First-principles data

PBEsol run on KRbO2 (No. 39), 1 + 1 superlattice finished: formation energy = -1.11 eV per atom
r2SCAN run on CoSi2 (cobalt disilicide) (No. 140) finished: formation energy = -0.22 eV per atom; vs lab value: CoSi2 (Fm-3m): formation enthalpy = -102.9 kJ/mol
MACE-MPA-0 (machine-learned potential) run on SnCdCuAgSe2S2 (No. 5), 1 + 1 superlattice finished: formation energy = -0.37 eV per atom
PBEsol run on ZrHfCrSe (Amm2), 1 + 1 superlattice finished: formation energy = -0.38 eV per atom